Crystal, Space group, System, Functional, Result
Li-Cd compound Li7Cd2, P-3m1, -, RPBE, O adsorption energy (RPBE) -2.52 eV; CO adsorption energy (RPBE) -0.82 eV
In2Ag2SiS6, Cc, -, r²SCAN+rVV10, magnetization M 0.00 Bohr magnetons per atom
Ni3B, Pnma, "(201) surface, no spin", r²SCAN+rVV10, workfunction 5.12 eV
Zn5TeSe4, I-4m2, "neutral Se vacancy, Se-rich", r2SCAN, E_f 3.84 eV
AlTi4N3, P63/mmc, "(0001) surface, slab: large", the study of adsorption in BEEF-vdW (on RPBE's structures), BEEF-vdW error estimate for E_ads(O) 0.37 eV
Zn4TeSe3, I-42m, elements: metals, r²SCAN+rVV10, energy cost of the most favourable interchange of two atoms of different species 5.24 eV
NbNi15Si24, P3m1, "(20-21) surface, no spin", r2SCAN, E_surf 1.58 J/m2
Ga2SbP, R3m, -, r²SCAN+rVV10, weighted surface energy of the Wulff shape 0.70 J/m2; relative area of the most exposed facet family in the Wulff construction 46 %; ECS flatness 1; crystal elongation from the Wulff construction 1.12; equilibrium crystal shape (ECS) sphericity Ψ 0.93; formation energy ΔE_f for a 5 nm crystallite -0.135 eV per atom